First-principles data

Formula, Symmetry, System, Theory, Remark, Calculated band gap [eV], lab value
Fe₃Al₂Si, "P-3m1, No. 164", "(0001) biaxial strain, ε = +2%", DFT (LDA), -, 0.00, -
ZrNbCN, P4/mmm, -, DFT-r2SCAN, -, 0.00, -
ZrVCu2Ga4, P4mm, +1.5% uniaxial strain along [100], DFT-PBEsol, -, 0.00, -
TiNi₂Al, "Fm-3m, No. 225", "biaxially strained by +1.6% in the (001) plane, cell otherwise fixed", DFT-r2SCAN, -, 0.00, "unstrained TiNi2Al (Heusler, Fm-3m): band gap = 0 eV (a metal, no gap)"
NiSn₈, "P-62m, No. 189", -, AM05, -, 0.00, -
GaBSbAs, "Pmm2, No. 25", -, HSE03, -, 0.00, -
Ca2BiNbO6, C2/m, -3% uniaxial strain along [010], mBEEF, -, 2.21, -
Ag₂FeCuP₂O₈, "P-4, No. 81", lattice fixed to that of Ag₂FeCuAs₂O₈, DFT-HSE06, doubtful: it relaxed to a cell whose proportions differ from the given one's by over 8%, 1.52, -
Cu₂ZnGeS₃Te, "P1, No. 1", under an applied pressure of 6 GPa, DFT-PBEsol, -, 0.16, -
C₁₅H₂₆O₃S, "P1, No. 1", under an applied pressure of 0.5 GPa, HSE06+D3(BJ), -, 5.74, -
CdZn5Se2Te4, P3m1, on the lattice of MgZn5Se2Te4, GW (G0W0 from r2SCAN), -, 1.44, -
C6H5ClN2, P-1, -, HSE06+D3(BJ), -, 3.51, -
HfGeSi2O8, I-4m2, -, DFT-PBEsol, -, 1.61, -
hexagonal lanthanum oxysulphide, -, "(0001) biaxial strain, ε = +3%", rSCAN, -, 3.40, -
W₂N₃I₃, "Pm, No. 6", -, rVV10, -, 0.00, -
K2TaAlO6, Fm-3m, -4.5% uniaxial strain along [001], HISS, -, 0.00, -